Computed values

rev-vdW-DF2 gives the loss of one H atom from adsorbed CH3O to the Mo(110) surface, leaving HCHO* and H* a C-H separation at the saddle point for the dissociating bond of 1.55 Å, a rigid-slab imaginary frequency at the first-order saddle point, given as a positive number of 994 cm-1, a net adsorbate charge at the transition state from Bader analysis of -0.83 e and a ΔZPE‡ (forward) of -0.18 eV.
rev-vdW-DF2 predicts that cyclo[CCH(O)CHCHCHCH]_ad + O_ad → cyclo[CCCH(O)CHCHCH]_ad + OH_ad on the (10-11) surface of Ru has a C-H separation at the saddle point for the dissociating bond of 1.38 Å, a hydrogen-oxygen distance in the activated complex (bond being formed) of 1.26 Å, a rigid-slab imaginary frequency at the first-order saddle point, given as a positive number of 1541 cm-1, a net adsorbate charge at the transition state from Bader analysis of -1.76 e and a ΔZPE‡ (forward) of -0.12 eV.
rev-vdW-DF2 gives the loss of one H atom from adsorbed CH3CH2OH to the Rh(111) surface, leaving CH2CH2OH* and H*, at a chlorine precoverage of 6.0 atoms per nm² (simulation cell of 1.01 nm² in the surface plane) a C-H separation at the saddle point for the dissociating bond of 1.58 Å, a rigid-slab imaginary frequency at the first-order saddle point, given as a positive number of 884 cm-1, a net adsorbate charge at the transition state from Bader analysis of 0.08 e and a ΔZPE‡ (forward) of -0.16 eV.
rev-vdW-DF2 predicts that the reaction Ir(hfac)* → Ir(CF3C(O)CC(CF3)O)* + H* on Ir(111) (hfac: hexafluoroacetylacetonate) has a C-H separation at the saddle point for the dissociating bond of 1.50 Å, a rigid-slab imaginary frequency at the first-order saddle point, given as a positive number of 812 cm-1, a net adsorbate charge at the transition state from Bader analysis of -0.39 e and a ΔZPE‡ (forward) of -0.22 eV.